Simulation summary

HISS run on interstitial H near the interfaces of ZrO2 over SiO2 on Si(001), 0.4 Å into the amorphous ZrO2 from interface 2, the first interface of SiO2 with ZrO2, bonded to 1 O at charge +1, bonded to 2 Zr at charge -1, Fermi level at the VBM of Si, against H2 molecules (remark: one site in one model; the H stays a proton, with its electrons on the stack's own atoms; not checked against measurements) finished: ΔH_f (q = 0) = 1.19 eV
optB88-vdW//rev-vdW-DF2 run on the reaction Al(CH3)2Cl* → Al(CH3)2* + Cl* on Co(0001) (remark: the same calculation in rev-vdW-DF2 missed its lab check; it probably has a faster way to split; only an estimate, as no saddle converged; a reactant or product has no intact minimum; further bonds break past the saddle) finished: transition-state level on the energy profile, with the gas-phase reactant as zero = -0.18 eV
r2SCAN run on anatase (titanium(IV) oxide), Co dopant on a Ti site (CoTi), spin state with total moment 3 μB for defect charge +2 and 2 μB for defect charge +1, metastable form of the defect at charge +2 (remark: the same atoms are lower as another defect; such values missed their lab check) finished: effective phonon energy ħΩ in charge state +2, along the +2/+1 configuration coordinate = 33 meV, reorganisation energy λ for q = +1, starting at the q = +2 equilibrium geometry = 0.71 eV, dimensionless Huang–Rhys coupling constant S for the defect relaxing in charge state +1 from its charge +2 geometry = 14, effective phonon energy ħΩ in charge state +1, along the +2/+1 configuration coordinate = 39 meV, spectral width of the emission at T = 0 K (e⁻ capture, initial q = +2) = 0.49 eV
PBE0-D3(BJ)//ωB97X-D3(BJ) run on gaseous MoClF3 (remark: the singlet is spin-contaminated, so the true gap may be twice this) finished: spin-state splitting (singlet minus triplet) = 38.9 kJ/mol